Germanium substituting for nitrogen (Ge_N) in β-trisilicon tetranitride (charge -2, spin 1/2, on the N site with 3 Si at a mean 1.74 Å, about Cs symmetry, nucleus: N with 3 Si at 1.67 to 1.83 Å, 1.83 Å from the atom with the most spin, mean of 2 alike) was studied in PBEsol on HSE06 geometries (remark: this charge is never the stable one), where its isotropic part of the nitrogen-14 hyperfine tensor equals 60.6 MHz, its ¹⁴N anisotropic hyperfine constant b (A∥ = a + 2b) equals 3.51 MHz, its ¹⁴N quadrupole coupling constant e²qQ/h equals -1.67 MHz and its net spin within the atom's Voronoi cell equals 0.096 electrons.
Sb on Ga's site in wurtzite GaN (P63mc) (charge +1, spin 1/2, about C3v symmetry, nucleus: N with 3 Ga at 1.96 Å and 1 Sb at 2.12 Å, with the most spin) was studied in r²SCAN on HSE06 geometries (remark: in a test radical the isotropic part was over 25% off the all-electron value), where its isotropic part of the nitrogen-14 hyperfine tensor equals 88.7 MHz and its ¹⁴N anisotropic hyperfine constant b (A∥ = a + 2b) equals 9.79 MHz.